Computed values

KNiH<sub>3</sub> (Pm-3m, No. 221); r²SCAN; maximum local moment m<sub>max</sub> 1.11 Bohr magnetons; net magnetization 0.00 T; E(lowest non-FM order) − E(FM) -228 meV per magnetic atom
cadmium telluromolybdate (P-42<sub>1</sub>m, No. 113); HSE06; calculated VBM–CBM gap 4.37 eV; vs measured: band gap 3.59 eV (tetragonal)
Al<sub>5</sub>MoN<sub>4</sub> (P3m1, No. 156), treated as non-magnetic; r²SCAN; formation energy per atom -1.08 eV/atom
Li<sub>2</sub>Pb<sub>2</sub>O<sub>5</sub> (P2<sub>1</sub>/m, No. 11); r²SCAN; formation energy per atom -1.33 eV/atom
CuReO<sub>4</sub>Cl (Pmmn, No. 59); r²SCAN; mean atomic volume 16.3 Å^3/atom
LiY<sub>2</sub>CuSn<sub>2</sub> (P3m1, No. 156); r²SCAN; K<sub>0</sub> 69 GPa
BaAgP (P-6m2, No. 187); r²SCAN; crystal density 5.83 g/cm^3; cohesive energy of the solid 3.63 eV/atom
(PCl3)(PIBr2Cl2) (Cm); r2SCAN+D4; mean atomic volume 35.3 Å^3/atom
LaFe2P2 (I4/mmm), no spin; r²SCAN; mean atomic volume 15.8 Å^3/atom
potassium antimony hexafluoride (F-43m, No. 216); PBE0; formation energy per atom -2.62 eV/atom
CsK<sub>2</sub>AgO<sub>2</sub> (I4/mmm, No. 139); HSE06; formation energy per atom -0.88 eV/atom
Ba<sub>3</sub>V<sub>2</sub>O<sub>5</sub>I<sub>2</sub> (I4/mmm, No. 139); r2SCAN+rVV10; elastic shear modulus 30 GPa; Young's modulus 74 GPa